{"formula": "Nb₆Mo₅Mn(001) surface", "sg": "Immm", "case": "13.4 Å film", "xc": "WC", "electron work function [eV]": 4.24}
{"formula": "Ta₅VFeIr", "sg": "Pmm2", "xc": "PET-OMat-S (machine-learned potential)", "volume [Å^3/atom]": 16.3}
{"formula": "Ba₅NbN₄F₂", "sg": "Amm2", "case": "oxygen substitutional on nitrogen (O_N) (4-fold site), 1 in 16", "xc": "HSE06 hybrid DFT", "ΔE_sub [eV]": -3.01}
{"formula": "Ta₃Mo₂Fe", "sg": "P4/mmm", "xc": "HISS", "net magnetization [Bohr magnetons per atom]": 0.21}
{"formula": "YZnPO", "sg": "C2/m", "xc": "DFT (PBEsol)", "calculated electronic band gap [eV]": 1.19}
{"formula": "InGa₂Al₂P₅(010) surface", "sg": "Cm", "case": "7.8 Å film", "xc": "r2SCAN meta-GGA", "VBM depth below vacuum [eV]": 5.75}
{"formula": "CrB-type HfAl(110) surface", "case": "9.3 Å film", "xc": "r2SCAN meta-GGA", "mean nearest-neighbor separation [Å]": 2.718, "film thickness measured between the outermost atomic centers [Å]": 7.806, "minimum interatomic distance [Å]": 2.605}
{"formula": "LaCoZn", "sg": "P31m", "case": "neutral Ar interstitial, 27-atom cell, from the pure elements", "xc": "HSE06 hybrid DFT", "remark": "doubtful: it includes the strain energy of another functional's geometry", "energy of formation [eV]": 3.87}
{"formula": "Co5Ni2Ga", "sg": "Amm2", "case": "Si substituting for Ga, 1 in 4", "xc": "DFT (PBEsol)", "ΔE_sub [eV]": -0.89}
{"formula": "BaPdNiZn", "sg": "R3m", "case": "(11-20) surface, 8.6 Å film", "xc": "DFT (PBEsol)", "electron work function [eV]": 3.15}
{"formula": "Cs₂IrF₂Br₄", "sg": "C2/m", "xc": "vdW-DF-C09", "maximum atom-resolved spin moment [μ_B]": 0.612}
{"formula": "BaYF5", "sg": "P4/mmm", "case": "neutral Y vacancy, 28-atom cell, from the pure elements", "xc": "MACE-MPA-0+D3(BJ) (machine-learned potential)", "energy of formation [eV]": 19.00}
{"formula": "TaNi5", "sg": "C2/m", "xc": "DFT (PBEsol)", "calculated electronic band gap [eV]": 0.00}
{"formula": "RhBiSe", "sg": "P2₁3", "case": "ruthenium substitutional on rhodium (Ru_Rh), 1 in 8", "xc": "HSE06 hybrid DFT", "remark": "doubtful: it includes the strain energy of another functional's geometry", "ΔE_sub [eV]": 1.36}
{"formula": "TaPt", "sg": "P4/nmm", "case": "(110) surface, 14.2 Å film", "xc": "HSE12s", "calculated electronic band gap [eV]": 0.00, "experiment": "bulk TaPt (phase not stated): band gap = 0 eV (a metal, no gap)"}
{"formula": "H₂MnOCl₂(100) surface", "sg": "Pnma", "case": "4.4 Å film", "xc": "DFT (PBEsol)", "maximum atom-resolved spin moment [μ_B]": 4.203}
{"formula": "Sc6FeZn5", "sg": "C2/m", "case": "Y substituting for Sc (next to 1 Fe, 6 Sc and 7 Zn), 1 in 12", "xc": "HSE06 hybrid DFT", "density of states within about 0.4 eV of the Fermi energy [states/eV per atom]": 0.470}
{"formula": "Li₂YScSe₄", "sg": "P2/m", "xc": "r2SCAN meta-GGA", "a [Å]": 6.840, "b lattice parameter [Å]": 3.963, "unit-cell edge length c [Å]": 6.865}
{"formula": "Nb₂AuC", "sg": "R-3m", "case": "cadmium substitutional on gold (Cd_Au), 1 in 7", "xc": "HSE06 hybrid DFT", "density of states within about 0.4 eV of the Fermi energy [states/eV per atom]": 0.432}
{"formula": "NiAl2O4", "sg": "Imma", "case": "neutral Li interstitial, 28-atom cell", "xc": "r2SCAN meta-GGA", "total spin moment ms of the cell [μ_B]": 6.999, "maximum atom-resolved spin moment [μ_B]": 1.641}
{"formula": "Ti5Mo3C2N2", "sg": "C2", "case": "neutral N vacancy, 36-atom cell, from the pure elements", "xc": "DFT (PBEsol)", "energy of formation [eV]": 3.91}
{"formula": "Ti₄Pt₄AlInSb₂", "sg": "I-4", "xc": "DFT (PBEsol)", "remark": "doubtful", "CBM effective mass [m₀]": 0.65}
{"formula": "BaCaZn", "case": "(110) surface slab, about 11 Å thick", "xc": "HSE06 hybrid DFT", "calculated electronic band gap [eV]": 0.00}
{"formula": "In3Al2As2Sb3", "sg": "Cm", "case": "Hg substituting for Al (site 2 of 2), 1 in 6", "xc": "PET-OMat-S (machine-learned potential)", "ΔE_sub [eV]": 0.62}
{"formula": "Ba₂MgS₂I₂", "sg": "I4/mmm", "xc": "Hartree-Fock", "volume [Å^3/atom]": 35.8}
{"formula": "Y2AuCuSi2", "sg": "P-6m2", "case": "Pt substituting for Cu, 1 in 4", "xc": "r2SCAN+rVV10", "ΔE_sub [eV]": -1.70}
{"formula": "La₈IrRuZn₆", "sg": "Cmmm", "xc": "DFT (PBEsol)", "E_f [eV/atom]": -0.29}
{"formula": "Ti₂Nb₃N₅(010) surface", "sg": "C2/m", "case": "6.5 Å film", "xc": "r2SCAN meta-GGA", "mean nearest-neighbor separation [Å]": 2.086, "film thickness measured between the outermost atomic centers [Å]": 4.605, "minimum interatomic distance [Å]": 2.009}
{"formula": "Zn₇SeTe₆", "sg": "R3m", "case": "neutral vacant tellurium site (Va_Te) (site 1 of 6), 42-atom cell, from the pure elements", "xc": "PET-OMat-S+D3(BJ) (machine-learned potential)", "energy of formation [eV]": 3.09}
{"formula": "CrTeSe₄", "sg": "P2/m", "xc": "PBEsol+DMFT", "calculated electronic band gap [eV]": 0.00}
{"formula": "Sr₂RuZnO₆", "sg": "C2/m", "case": "potassium substitutional on strontium (K_Sr), 1 in 8", "xc": "HSE06 hybrid DFT", "remark": "doubtful: the cells may be in different spin or electronic states, so their differences needn't come from the stated change", "density of states within about 0.4 eV of the Fermi energy [states/eV per atom]": 0.079, "spin polarisation in the vicinity of the Fermi level [%]": 96.23}
{"formula": "In₄Se₃S", "sg": "P-6m2", "case": "arsenic substitutional on selenium (As_Se) (site 2 of 3), 1 in 18", "xc": "HSE06+D3(BJ)", "calculated maximum bandgap in the neighbourhood of the Fermi energy [eV]": 0.579, "calculated electronic gap between occupied and empty levels [eV]": 0.147, "maximum atom-resolved spin moment [μ_B]": 0.218}